Computed values

With B3LYP+SOC, we obtain for MgB$_2$Se$_3$S in Cm (remark: doubtful: it includes the strain energy of another functional's geometry) an energy relative to the composition-weighted average of MgB$_2$S$_4$ and MgB$_2$Se$_4$ in their I4/m forms of 3.963 meV atom⁻¹. Calculations on MgB$_2$Se$_2$S$_2$ in Cm with B3LYP+SOC (remark: doubtful: it includes the strain energy of another functional's geometry) yield an energy relative to the composition-weighted average of MgB$_2$S$_4$ and MgB$_2$Se$_4$ in their I4/m forms of 7.111 meV atom⁻¹.